First-principles data

Within r²SCAN+rVV10 with HSE06 band edges, La on Ba's site in BaYCuTe3 (space group Cmcm) (in the growth that favours it most) is found to have a formation energy with the Fermi level at midgap of 0.40 eV.
Within r2SCAN meta-GGA, a (101) slab of Cu2Sb-type AlGeMn (outermost layer Al, subsurface Mn) is found to have a WF of 3.9 eV.
Within r²SCAN with HSE06 band edges, N on Ga's site in Sr3GaN3 (space group P63/m) (in the growth that favours it most) is found to have a formation energy E_f of the defect with charge +2 for a Fermi level at the top of the valence band of 0.63 eV, a formation energy E_f of the defect with charge +1 for a Fermi level at the top of the valence band of 1.96 eV, a formation energy E_f of the defect with charge 0 for a Fermi level at the top of the valence band of 3.07 eV and a formation energy E_f of the defect with charge -1 for a Fermi level at the top of the valence band of 4.98 eV.
Within r²SCAN with HSE06 band edges, Pm on the K site in rhombohedral GeI6K2O18 (space group R-3, rhombohedral) (Δμ from equilibrium with the host's decomposition products) (remark: further charges may be stable) is found to have a formation energy E_f of the defect with charge +2 for a Fermi level at the top of the valence band of -2.02 eV, a formation energy E_f of the defect with charge +1 for a Fermi level at the top of the valence band of 1.46 eV and a formation energy E_f of the defect with charge 0 for a Fermi level at the top of the valence band of 4.08 eV.
Within r2SCAN meta-GGA, a (01-12) slab of rhombohedral F6PbPt (space group R-3m, rhombohedral) (outermost layer F, subsurface 2 F, from the bulk band edges) is found to have an E_vac − E_VBM of 8.4 eV.
Within HSE06 hybrid DFT, a random solid solution of Ta1.5Nb0.5O5 (space group C2/c, monoclinic) is found to have a computed energy gap including spin-orbit interaction of 4.41 eV.
Within r²SCAN+rVV10, ramanite-(Rb) (RbB5O6(OH)4·2H2O) is found to have a heat of formation of -1.9 eV atom⁻¹.
Sn vacancy in Zn2SnO4 (space group P4122) (in the growth that favours it most) was studied in r²SCAN with HSE06 band edges (remark: further charges may be stable), where its formation energy E_f of the defect with charge -3 for a Fermi level at the top of the valence band equals 12.59 eV and its formation energy E_f of the defect with charge -4 for a Fermi level at the top of the valence band equals 15.55 eV.